First-principles data

According to G0W0 from HSE06 with spin-orbit coupling, cubic zinc chromite (space group Fd-3m, #227) (on the r2SCAN+U structure) has a calculated E_gap of 5.23 eV. At the PBEsol level, monoclinic CsInTe2 (space group C2/c, #15) shows a calculated E_gap of 1.42 eV. When CsInTe2 (I4/mcm) is measured, the band gap is 2.16 eV.